## TlMoCl3 (P21/m)
r2SCAN+U+rVV10 results
computed band gap: 2.39 eV

## KPt4Ga2 (I4/mcm)
HSE06 results
computed band gap: 0.00 eV

## ordered YBr₀.₅Cl₂.₅ (#11)
HSE06 results
computed band gap: 4.72 eV

## AuIrF6 (P-1)
r²SCAN results
computed band gap: 0.41 eV

## Sr2SnI6 (P-3m1)
HSE06 results
computed band gap: 2.42 eV

## Sc-Ga compound Sc₂Ga₃ (#43)
r²SCAN results
computed band gap: 0.00 eV

## rubidium sodium thallium chloride (Rb₂NaTlCl₆) (#225)
r2SCAN+rVV10 results
computed band gap: 2.40 eV

## silver aluminum telluride (AgAlTe₂) (#92)
HSE06 results
computed band gap: 2.05 eV
measured: AgAlTe2 (chalcopyrite, I-42d): band gap 2.35 eV

## Ti-Rh-Al compound TiRh₂Al₂ (#123)
r²SCAN results
computed band gap: 0.00 eV

## RbBiSe2 (R-3m)
HSE06 results
computed band gap: 1.71 eV

## sodium thallium lutetium fluoride (NaTl₂LuF₆) (#51)
HSE06 results
computed band gap: 4.34 eV

## Cs₄PdIBr (#24)
HSE06 results
computed band gap: 1.61 eV

## cobalt chromium chloride (CoCrCl₄) (#18)
r2SCAN+U+rVV10 results
computed band gap: 1.27 eV

## zirconium copper phosphide (Zr₂Cu₆P₅) (#139)
r²SCAN results
computed band gap: 0.00 eV

## V2SCl3 (C2/c)
r2SCAN+U+rVV10 results
computed band gap: 0.17 eV

## rubidium barium tungsten oxide (Rb₂BaW₂O₈) (#166)
HSE06 results
computed band gap: 6.46 eV